First-principles data

Tricarbonyl(trimethylenemethane)ruthenium adsorbed on a full inhibitor layer of CF3COOH (bound by CF3COOH + OH* → C2O2F3* + H2O; 3.4 per nm²) on amorphous SiO2 surface with an OH density of 4.1 nm⁻² (1.45 nm² of surface per supercell) was studied in ωB97M-V//r²SCAN+rVV10 (remark: not checked against measurements; one patch of a glass that a learned potential made; the slab has a lower form), where its molecular adsorption energy (negative if bound) equals -0.62 eV.
Within r²SCAN+rVV10, MoCl5 adsorbed on a full inhibitor layer of 1,2,4-triazole (bound by triazole + OH* → C2H2N3* + H2O; 2.7 per nm²) on amorphous Al2O3 surface with an OH density of 7.2 nm⁻² (1.11 nm² of surface per supercell) (remark: not checked against measurements; one patch of a glass that a learned potential made; the slab has a lower form) is found to have a molecular adsorption energy (negative if bound) of -1.70 eV.